At the DFT (PBEsol) level, the band of the bend of SiH bonded to three Si (2 modes per cell) at the reacting site before the step Si-H* + SiMe3(NMe2) → Si-SiMe3* + HNMe2 on Si(100)-(2×1), with one H on each dimer atom (1.2 nm² cell) shows a harmonic vibrational frequency (intensity-weighted average) of 582 1/cm.
According to rev-vdW-DF2, the band of the bend of OH bonded to Si (the highest in wavenumber of 3 such; one mode per cell) at the reacting site after the step O-H* + Hf(NEtMe)4 → O-Hf(NEtMe)3* + HNEtMe on amorphous SiO<sub>2</sub> with 4.1 OH/nm² (cell area 1.5 nm²) (remark: such values missed their lab check in r2SCAN+rVV10; one small patch, and a learned potential made the glass; the product may have lower forms) has a harmonic normal-mode frequency of 1255 1/cm.